Simulation summary

[MACE-MPA-0+D3(BJ) (machine-learned potential)] CdS2SeZn2 [P3m1], (0001) in-plane biaxial strain of +2.4%: energy relative to the unstrained cell = 8.133 meV/atom, mean in-plane stress, positive in tension = 2.372 GPa
[SevenNet-l3i5 (machine-learned potential)] C2Nb2Sr [P2/m], (010) in-plane biaxial strain of +2%: energy relative to the unstrained cell = 9.996 meV/atom, mean in-plane stress, positive in tension = 4.305 GPa
[DFT-LDA] berlinite (aluminum phosphate), +3% uniaxial strain parallel to [11-20]: energy relative to the unstrained cell = 1.786 meV/atom, uniaxial stress, positive in tension = 1.540 GPa
[DFT (PBE)] HfNbO6Pb2 [P4/mmm], under biaxial strain of +2.25% in the (100) plane, other dimensions fixed: energy relative to the unstrained cell = 16.93 meV/atom, mean in-plane stress, positive in tension = 8.084 GPa
[DFT (PBE)] C5Ta4W [I4/m], +3% uniaxial strain parallel to [001] (remark: doubtful): energy relative to the unstrained cell = 15.31 meV/atom
[GFN1-xTB (tight binding)] As2Ga5P2Sb [I-4m2], (001) in-plane biaxial strain of +1.2%: energy relative to the unstrained cell = 1.884 meV/atom, mean in-plane stress, positive in tension = 1.013 GPa
[PET-OMat-S (machine-learned potential)] Mg2CeLa [Fm-3m], +1% biaxial strain in the (001) plane: energy relative to the unstrained cell = 0.451 meV/atom, mean in-plane stress, positive in tension = 0.248 GPa
[MACE-MPA-0+D3(BJ) (machine-learned potential)] N4OSSi2Ti2 [Cm], (001) in-plane biaxial strain of -0.5%: energy relative to the unstrained cell = 0.586 meV/atom, mean in-plane stress, positive in tension = -1.465 GPa
[MACE-MPA-0+D3(BJ) (machine-learned potential)] ordered Sc0.8Al0.2N [R-3m], (0001) in-plane biaxial strain of +3%: energy relative to the unstrained cell = 29.76 meV/atom, mean in-plane stress, positive in tension = 14.10 GPa
[MACE-MPA-0 (machine-learned potential)] Li2NbO6Ta [R-3], under biaxial strain of +2% in the (10-10) plane, other dimensions fixed: energy relative to the unstrained cell = 9.412 meV/atom, mean in-plane stress, positive in tension = 6.592 GPa
[GFN1-xTB (tight binding)] titanium dioxide (TiO2) [P3_121], +0.75% uniaxial strain parallel to [0001]: energy relative to the unstrained cell = 0.135 meV/atom, uniaxial stress, positive in tension = 0.329 GPa
[MACE-MPA-0 (machine-learned potential)] lanthanum lutetium oxide (LaLuO3) [P2_1/m], (001) in-plane biaxial strain of +2%: energy relative to the unstrained cell = 3.546 meV/atom, mean in-plane stress, positive in tension = 1.674 GPa
[MACE-MPA-0 (machine-learned potential)] MgCd3Zn4O8 [Pm], +2.25% uniaxial strain along [001], other dimensions held: energy relative to the unstrained cell = 3.851 meV/atom, uniaxial stress, positive in tension = 3.906 GPa
[DFT (PBE)] BrPPd [P2_12_12_1], (100) in-plane biaxial strain of -1.5%: energy relative to the unstrained cell = 2.428 meV/atom, mean in-plane stress, positive in tension = -1.192 GPa
[MACE-MPA-0 (machine-learned potential)] BaO9Ru3Sr2 [P4/mmm], -1% uniaxial strain parallel to [100]: energy relative to the unstrained cell = 0.546 meV/atom, uniaxial stress, positive in tension = -1.355 GPa
[PET-MAD-S 1.6 (machine-learned potential)] tungsten disulfide (WS2), nanosheet, strained +1.5% along both in-plane axes: energy relative to the unstrained cell = 8.352 meV/atom, mean in-plane stress, positive in tension = 2.964 N/m